Calculated properties

Q: What does DFT-HSE06 give for the (2-1-14) surface of Cr2S3 (space group P-31c) (ending in 3 S over 4 Cr, from the bulk band edges)?
A: The ionization potential is 6.2 eV.

Task: estimate the DFT-HSE06 result for a (001)-oriented surface of CrNbO4 (chromium niobate) (space group C2/m, #12) (terminated by 2 O, with Cr beneath, from the bulk band edges).
Answer: ionization potential 6.9 eV

Task: estimate the r²SCAN+rVV10 result for the AgInTeSe (101) surface (space group I212121, #24) (Ag-terminated, with Se beneath, from the bulk band edges).
Answer: ionization potential 5.4 eV

Q: What does DFT-r2SCAN give for the Cu4Mo5O17 (1-10) surface (space group P-1, #2) (O-terminated, with Cu, O and 2 O beneath, from the bulk band edges)?
A: The ionization potential is 5.8 eV.

Q: What does r²SCAN+rVV10 give for a (001)-oriented surface of příbramite (copper antimony diselenide) (space group Pnma, #62) (CuSe-terminated, with Se beneath, from the bulk band edges)?
A: The ionization potential is 5.5 eV.
In the lab, CuSbSe2 (Pnma) shows an ionisation energy of 4.88 eV (hydrazine solution-processed film).

Task: estimate the DFT-r2SCAN result for the Ba2(NO3)(OH)3 (20-21) surface (space group P-62m, #189) (terminated by half a plane of OH, with O beneath, from the bulk band edges).
Answer: ionization potential 5.7 eV

Task: estimate the DFT-HSE06 result for the Cu10Hg3Zn2Sn5S20 (20-1) surface (space group C2, #5) (terminated by S (out of CuS2), with Zn, S, Cu, S, Sn, CuS2, Hg, CuS2, Sn, S, Cu, S, Zn, CuS2 and Sn beneath, from the bulk band edges).
Answer: ionization potential 6.0 eV

Q: What does r²SCAN+rVV10 give for the BaCdS2 (001) surface (space group Pnma, #62) (S-terminated, with Cd beneath, from the bulk band edges)?
A: The ionization potential is 6.1 eV.

Q: What does DFT-r2SCAN give for the BeZnSi2As4 (110) surface (space group I-4, #82) (ZnSiAs2-terminated, with BeSiAs2 beneath, from the bulk band edges)?
A: The ionization potential is 5.3 eV.

Q: What does r²SCAN+U give for the (201) surface of Mn4OF6 (space group P42/nmc) (ending in 3 F over O, 3 F and 4 Mn, from the bulk band edges)?
A: The ionization potential is 5.7 eV.

Q: What does DFT-r2SCAN give for the (110) surface of weberite-type La3TaO7 (space group Cmcm) (ending in half a plane of O over 2 O and La, from the bulk band edges)?
A: The ionization potential is 5.8 eV.

Task: estimate the DFT-HSE06 result for the (10-10) surface of Mg5Te4Se (space group P3m1) (ending in Mg5Te5 over Mg5Te3Se2, from the bulk band edges).
Answer: ionization potential 6.4 eV

Task: estimate the DFT-HSE06 result for the magnetoplumbite-type strontium hexaaluminate (10-10) surface (terminated by Sr (out of SrAl6O2), with O, half a plane of O, Al6O2 (out of SrAl6O2) and 2 O beneath, from the bulk band edges).
Answer: ionization potential 7.2 eV

Q: What does DFT-HSE06 give for the Cu2CdSiTe2S2 (110) surface (space group C2, #5) (terminated by half a plane of Cd, with Te beneath, from the bulk band edges)?
A: The ionization potential is 5.1 eV.

Q: What does r²SCAN+U give for the (1-11) surface of CaLaFeSbO6 (space group P1) (ending in O over FeSb, from the bulk band edges)?
A: The ionization potential is 4.8 eV.

Q: What does DFT-HSE06 give for the (10-10) surface of BaSrMn2O6 (space group P63/mmc) (ending in half a plane of Ba2O2 over 2 O, from the bulk band edges)?
A: The ionization potential is 5.3 eV.

Q: What does r²SCAN+U give for the SrVO3 (11-1) surface (space group P21/m, #11) (O-terminated, with 2 O beneath, from the bulk band edges)?
A: The ionization potential is 4.2 eV.

Q: What does DFT-HSE06 give for a (11-1)-oriented surface of AuPO4 (gold(III) phosphate) (space group C2/c, #15) (terminated by O (out of PO2), with PO (out of PO2) and O beneath, from the bulk band edges)?
A: The ionization potential is 9.0 eV.

Q: What does DFT-r2SCAN give for the MgGa2SnN4 (101) surface (space group I-42m, #121) (terminated by half a plane of Mg, with N beneath, from the bulk band edges)?
A: The ionization potential is 5.5 eV.

Q: What does r²SCAN+U give for a (001)-oriented surface of NaFeF3 (sodium iron trifluoride) (space group Cmcm, #63) (NaF-terminated, with F beneath, from the bulk band edges)?
A: The ionization potential is 4.6 eV.

Task: estimate the r²SCAN+rVV10 result for a (100)-oriented surface of Sb2S3 (antimony trisulfide) (space group C2/m, #12) (S-terminated, with SbS beneath, from the bulk band edges).
Answer: ionization potential 5.5 eV

Task: estimate the r²SCAN+rVV10 result for the Cu2CdSnTe3S (110) surface (space group Cm, #8) (terminated by half a plane of Cd, with Te beneath, from the bulk band edges).
Answer: ionization potential 4.8 eV

Q: What does DFT-r2SCAN give for the Cd2GeP4 (100) surface (space group Pnma, #62) (Cd2GeP2-terminated, with 2 P beneath, from the bulk band edges)?
A: The ionization potential is 5.1 eV.

Q: What does DFT-HSE06 give for the LiCaUF8 (110) surface (space group I-4, #82) (F-terminated, with F and F beneath, from the bulk band edges)?
A: The ionization potential is 9.8 eV.